Calculated properties

BN (F-43m), Mo_{i} diffusion, path: the lowest for long-range travel, charge +2
functional: HSE06 hybrid DFT
remark: a rival form or path lies close; not checked against measurements
lowest principal value of the migration dipole tensor, P_saddle − ⟨P_ground⟩ with the ground state averaged over its orientations (positive when it dilates the lattice): -24.7 eV
ΔP2 (ΔP1 ≤ ΔP2 ≤ ΔP3), principal values of the saddle-point elastic dipole minus the orientation-averaged ground-state dipole, positive = expansive: -4.9 eV
largest principal value of the saddle-point elastic dipole tensor relative to the orientationally averaged ground-state dipole tensor (positive for lattice expansion): 4.9 eV

theta-TaN (P-6m2), Au migration by the vacancy mechanism, path: the lowest for long-range travel within one plane, on Ta's site, paired with a vacancy of Ta
functional: RPBE
remark: a rival form or path lies close; not checked against measurements
lowest principal value of the migration dipole tensor, P_saddle − ⟨P_ground⟩ with the ground state averaged over its orientations (positive when it dilates the lattice): -4.3 eV
ΔP2 (ΔP1 ≤ ΔP2 ≤ ΔP3), principal values of the saddle-point elastic dipole minus the orientation-averaged ground-state dipole, positive = expansive: -2.8 eV
largest principal value of the saddle-point elastic dipole tensor relative to the orientationally averaged ground-state dipole tensor (positive for lattice expansion): 12.9 eV

diamond-cubic Ge (Fd-3m), O migration by the interstitial mechanism, path: the lowest for long-range travel, charge 0
functional: DD-r²SCAN
remark: the same calculation in r2SCAN missed its lab check
lowest principal value of the migration dipole tensor, P_saddle − ⟨P_ground⟩ with the ground state averaged over its orientations (positive when it dilates the lattice): -9.5 eV
ΔP2 (ΔP1 ≤ ΔP2 ≤ ΔP3), principal values of the saddle-point elastic dipole minus the orientation-averaged ground-state dipole, positive = expansive: 0.5 eV
largest principal value of the saddle-point elastic dipole tensor relative to the orientationally averaged ground-state dipole tensor (positive for lattice expansion): 5.8 eV

sinoite (Si2N2O), Fe_{i} diffusion, path: the lowest for long-range travel along one line, charge +2
functional: HSE06 hybrid DFT
remark: the supercell may bias an open shell's anisotropy; not checked against measurements
lowest principal value of the migration dipole tensor, P_saddle − ⟨P_ground⟩ with the ground state averaged over its orientations (positive when it dilates the lattice): 2.8 eV
ΔP2 (ΔP1 ≤ ΔP2 ≤ ΔP3), principal values of the saddle-point elastic dipole minus the orientation-averaged ground-state dipole, positive = expansive: 7.1 eV
largest principal value of the saddle-point elastic dipole tensor relative to the orientationally averaged ground-state dipole tensor (positive for lattice expansion): 13.6 eV